formula, symmetry, system, method, remark, result
4H-SiC, No. 186, O incorporated on the C sublattice neighboring Sc incorporated on the Si sublattice, DFT-HSE06, -, binding energy (positive if they attract) (Fermi level at the valence band's top) 2.04 eV; binding energy (positive if they attract) (Fermi level at mid-gap) 2.51 eV; binding energy (positive if they attract) (Fermi level at the conduction band's bottom) 1.84 eV; binding energy (positive if they attract) (between neutral defects) 4.00 eV
o-HfO2, No. 29, Al incorporated on the Hf sublattice neighboring Ta incorporated on the Hf sublattice, DFT-r2SCAN, some electrons of Al_Hf–Ta_Hf(-6) may be the host's own; Al_Hf–Ta_Hf(-6) may not be converged; some electrons of Ta_Hf(-5) may be the host's own; Ta_Hf(-5) may not be converged, binding energy (positive if they attract) (Al_Hf(-1) + Ta_Hf(-5) → Al_Hf–Ta_Hf(-6)) -0.26 eV
monoclinic ZrO2, No. 14, Mg incorporated on the Zr sublattice neighboring N incorporated on the O sublattice, DFT-HSE06, the host may rearrange around N_O(+3), binding energy (positive if they attract) (Mg_Zr(0) + N_O(+3) → Mg_Zr–N_O(+3)) 3.42 eV; binding energy (positive if they attract) (Mg_Zr(-2) + N_O(+3) → Mg_Zr–N_O(+1)) 2.58 eV
beta-Ga2O3, No. 12, Mg incorporated on the Ga sublattice neighboring S incorporated on the O sublattice, DFT-HSE06, -, binding energy (positive if they attract) (Fermi level at mid-gap) -0.09 eV; binding energy (positive if they attract) (Fermi level at the conduction band's bottom) -0.09 eV; binding energy (positive if they attract) (between neutral defects) 0.82 eV
alpha-quartz SiO2, -, interstitial F neighboring interstitial F, DFT-r2SCAN, F_i can rearrange into a lower defect, binding energy (positive if they attract) (F_i(-1) + F_i(-1) → F_i–F_i(-2)) -0.34 eV
wurtzite GaN, P63mc, B on Ga's site next to interstitial H, DFT-HSE06, -, binding energy (positive if they attract) (B_Ga(0) + H_i(+1) → B_Ga–H_i(+1)) 1.47 eV
c-In2O3, -, C incorporated on the O sublattice neighboring Ge incorporated on the In sublattice, PBE0, the host may rearrange around C_O–Ge_In(+5); C_O–Ge_In(+5) may not be converged; the host may rearrange around C_O(+4), binding energy (positive if they attract) (C_O(+4) + Ge_In(+1) → C_O–Ge_In(+5)) -0.37 eV
corundum (Al2O3), -, C incorporated on the Al sublattice neighboring Cl incorporated on the O sublattice, DFT-r2SCAN, C_Al–Cl_O(-2) can rearrange into a lower defect; C_Al–Cl_O(-2) has rearranged away from the named sites; C_Al–Cl_O can rearrange into a lower defect; the host may rearrange around C_Al(-3), binding energy (positive if they attract) (C_Al(-3) + Cl_O(+1) → C_Al–Cl_O(-2)) 3.23 eV
InGaZnO4, P2/m, "Zn on Ga's site next to a vacancy of Ga, an ordered alloy", PBE0, Zn_Ga–v_Ga(+1) can rearrange into a lower defect; the host may rearrange around Zn_Ga–v_Ga(+1); the host may rearrange around v_Ga(0); v_Ga can rearrange into a lower defect, binding energy (positive if they attract) (Zn_Ga(+1) + v_Ga(0) → Zn_Ga–v_Ga(+1)) 1.53 eV